Computed values

Compound, System, Functional, Remark, "300 °C reverse rate constant per site at unit coverages, log10(k/s⁻¹)"
elementary step BH3* → BH2* + H* on B-covered Mo(110) with 23.2 preadsorbed B atoms per nm², slab area 1.12 × 10⁻¹⁴ cm² per cell, harmonic transition-state theory on optB88-vdW//rev-vdW-DF2, the same calculation in rev-vdW-DF2 missed its lab check on clean surfaces' barriers; an adsorbed state may be short-lived, 8.8